Calculated properties

According to rVV10, V_W× (8-fold site) in W6PCl17 in Imm2 (24 atoms per supercell) has a total magnetization of the cell of 0.003 μ_B and a maximum spin magnetic moment on a single atom of 0.119 μ_B.
At the PBEsol level, La_Ba in K2BaBiH in P2/m (substitution level 1/6) (remark: doubtful) shows a ΔE_sub of 0.81 eV.